Calculated properties

Within r2SCAN+SOC, cubic BaOsO3 is found to have an electronic DOS in a window of about ±0.2 eV centered on the Fermi energy of 0.637 states/eV per atom.